Simulation summary

| Crystal | Space group | System | Functional | Remark | Result | experiment |
|---|---|---|---|---|---|---|
| AgAlGeO4 | I-4 | (001) in-plane biaxial strain of -2.4% | DFT (r2SCAN) | - | electron effective mass m* 0.62 m_e | - |
| TaTi3P4 | C2 | - | DFT (PBEsol) | - | volume 15.2 A^3/atom | - |
| Sr3CaSe4 | Pm-3m | +3.38% shear strain between [110] and [001] | DFT (PBEsol) | - | strain-induced change in total energy 2.282 meV per atom; shear component of the stress tensor 0.754 GPa | - |
| C6H4S4 | P-1 | at 1.5 GPa | rVV10 | - | hole effective mass (harmonic mean over directions) 2.030 m_e | - |
| BaSr3Pt4Te4 | C2/m | +1% uniaxial strain along [010] | DFT (r2SCAN) | - | volume 27.3 A^3/atom | - |
| MnCo4Al5 | P4/mmm | - | SevenNet-0 (machine-learned potential) | - | volume 11.9 A^3/atom | - |
| Nb8Au | I4/mmm | (001) in-plane biaxial strain of +2% | GFN1-xTB (tight binding) | - | strain-induced change in total energy 5.036 meV per atom; average of the two in-plane principal stresses (tension taken as positive) 2.028 GPa | - |
| CCl3F3Ge | C2/m | - | HSEsol | doubtful | electron effective mass m* 2.38 m_e | - |
| RbReF6 | Fm-3m | - | DFT (PBEsol) | - | bulk modulus B0 14 GPa | - |
| ZrSn2PtSe8 | P2/m | - | BEEF-vdW | - | electron effective mass m* 0.52 m_e | - |
| Fe2BiO | I41/amd | - | SOGGA11 | - | net magnetic moment μ 0.00 μ_B/atom | - |
| CoPt | R-3m | P = 10 GPa | DFT (r2SCAN) | - | net magnetic moment μ 1.09 μ_B/atom | CoPt (CuAu type, P4/mmm) at ambient pressure: saturation moment per atom = 1 μB (0 K, ordered state) |